Computed values

We ran DFT (r2SCAN) on the (10-17) surface of CsCeS2 in R-3m and found that its surface energy per unit area is 0.39 J m-2.

We ran DFT (r2SCAN) on the monoclinic iron germanide(311) surface and found that its surface energy per unit area is 1.26 J m-2.

We ran DFT (PBEsol) on the (111) surface of Ca2CuAg in Amm2 and found that its surface energy per unit area is 0.71 J m-2.

When the rhombohedral As₂SeS₂(011̄5) surface in #166 is calculated with r2SCAN+rVV10 (remark: perhaps lowered by a distortion), the surface energy per unit area is 0.23 J m-2.

We ran DFT (r2SCAN) on the tetragonal TaZr₅Si₄(120) surface in #83 and found that its surface energy per unit area is 2.33 J m-2.

When the hexagonal Sn₃Hf₅B(0001) surface in #193 is calculated with DFT (r2SCAN), the surface energy per unit area is 1.77 J m-2.

When the orthorhombic Au₂Pd₃Mg₃(001) surface in #55 is calculated with DFT (r2SCAN), the surface energy per unit area is 1.28 J m-2.

We ran DFT (PBEsol) on the (11-2) surface of Y2PtGe in P21/m and found that its surface energy per unit area is 1.16 J m-2.